TaW4Si10 (I4/mmm), Ge substituting for Si (site 5 of 5), 5% Ge by v2-sregTM => density of states within about 0.4 eV of the Fermi energy 0.178 states/eV per atom
ZB InAs, indium-site phosphorus, sublattice concentration 1/16 by HSE12 => calculated largest spacing between adjacent energy levels near the Fermi level 0.644 eV, calculated energy gap between occupied and unoccupied states 0.644 eV [measured: undoped InAs (F-43m): band gap 0.35 eV (300 K)]
YAuIn (P31m), neutral Au-on-Y antisite, 27-atom cell by DFT-PBEsol => density of states within about 0.4 eV of the Fermi energy 0.459 states/eV per atom
Ba2 Cu1 O6 Te1 (I4/mmm), tellurium-site selenium, sublattice concentration 1/4 by r2SCANh => calculated largest spacing between adjacent energy levels near the Fermi level 1.313 eV, calculated energy gap between occupied and unoccupied states 1.313 eV, net spin magnetization integrated over the cell 4 Bohr magnetons, largest on-site spin moment 0.759 Bohr magnetons
ordered ZrSnS1.5Se2.5 (P3m1) by HISS => calculated largest spacing between adjacent energy levels near the Fermi level 1.328 eV, calculated energy gap between occupied and unoccupied states 1.328 eV
In3GaSe3S (R3m) by r2SCAN+D3(BJ) => a 3.914 Å, unit cell dimension c 49.68 Å
C1 Ge6 Si1 (R3m) by LAK => density of states within about 0.4 eV of the Fermi energy 0.057 states/eV per atom
Rb2AuCl (R-3m), neutral Cl vacancy, 28-atom cell by optB86b-vdW (remark: doubtful: the moment doesn't fit the electron count, so bands are partly filled on this k-mesh) => calculated largest spacing between adjacent energy levels near the Fermi level 2.146 eV, calculated energy gap between occupied and unoccupied states 0.000 eV
Al6 Ta1 V1 (P4/mmm), tantalum-site zirconium, sublattice concentration 1/4 by DFT-PBEsol => density of states within about 0.4 eV of the Fermi energy 0.278 states/eV per atom
C4 Hf1 Ta3 (I4/mmm), neutral tantalum vacancy (site 2 of 2), relative to the pure elements, supercell of 32 atoms by DFT (r2SCAN) => E_form 4.72 eV
Mg5VO6 (C2/m) by LDA+U (remark: doubtful) => orientationally averaged effective hole mass (harmonic average) 5.162 m_0
Pt1 Se6 Sn2 (P-31m) by DFT (LDA) (remark: doubtful: it relaxed to a cell whose proportions differ from the given one's by over 8%) => enthalpy of formation -0.38 eV per atom
C2 Ta2 V1 (R-3m), (11-20) surface, 6.1 Å thin film by DFT (r2SCAN) => mean nearest-neighbour (NN) spacing 2.039 Å, film thickness t from the outermost nuclear positions 4.635 Å, shortest interatomic distance 1.989 Å
Mo1 Ta2 (P-3m1), (11-20) surface, 9.1 Å thin film by r2SCAN+SOC => density of states within about 0.2 eV of the Fermi energy 0.935 states/eV per atom
Ge1 La1 Ni1 (P4/nmm), (100) surface, 4.2 Å thin film by DFT (r2SCAN) => E_vac − E_F 2.66 eV
Ge6 S1 Se3 Te2 (P3m1), tellurium-site bismuth (site 2 of 2), sublattice concentration 1/6 by DFT-PBEsol (remark: doubtful: it relaxed to a cell whose proportions differ from the given one's by over 8%) => substitution energy 1.01 eV
Cu1 La1 Ru1 Y1 (F-43m), (110) surface, 7.3 Å thin film by DFT (r2SCAN) => E_vac − E_F 3.17 eV
Si2GeSn (Pmm2), neutral Sn-on-Si antisite (site 2 of 4), 32-atom cell by DFT-PBEsol => mean outward relaxation of the nearest neighbours around the defect 0.174 Å, maximum host-atom displacement 0.215 Å
As3 Ga2 In4 Sb3 (P3m1), neutral antimony vacancy (site 2 of 3), relative to the pure elements, supercell of 36 atoms by PET-OMat-S+D3(BJ) (machine-learned potential) => E_form 1.22 eV
Ag2 Cu7 (C2/m), (100) surface, 15.6 Å thin film by hybrid DFT (HSE06) => calculated E_gap 0.00 eV
Ru2 Ti3 (P4/mmm), neutral titanium-on-ruthenium antisite (site 2 of 2), 40-atom simulation cell by DFT (r2SCAN) => mean outward relaxation of the nearest neighbours around the defect 0.041 Å, maximum host-atom displacement 0.079 Å
Cu1 Ga1 O4 Sn2 (C2/m) by DFT (r2SCAN) => a 11.81 Å, lattice constant b 3.234 Å, unit cell dimension c 6.100 Å
Cu1 Hf1 Pd2 (P4/mmm), (110) surface, 7.1 Å thin film by hybrid DFT (HSE06) (remark: doubtful) => E_vac − E_F 4.30 eV
Au1 Pt3 Sb8 (R-3) by OFR2 (remark: doubtful: it includes the strain energy of another functional's geometry) => enthalpy of formation -0.40 eV per atom